MACE-MPA-0 (machine-learned potential) predicts that AlPOTeSe₂ (space group P1) has a volume of 26.9 Å³ per atom.